Computed values

crystal, symmetry, system, method, remark, result
titanium(III) nitride, #225, "in tension along [210], other stresses relaxed", r²SCAN, past the first instability in r2SCAN, volume change at 12.5% tensile strain 7.3 %; volume change at 15% tensile strain 8.8 %; volume change at 17.5% tensile strain 10.3 %; volume change at 20% tensile strain 11.9 %
gallium mononitride, #186, "wurtzite structure, under a constant hydrostatic pressure of 8 GPa, in tension along [0001], other stresses relaxed, stress and strain counted from the hydrostatic state", r²SCAN, -, volume change at 15% tensile strain 11.0 %; volume change at 15.8% tensile strain 11.9 %; volume change at 17.5% tensile strain 13.6 %; volume change at 20% tensile strain 16.9 %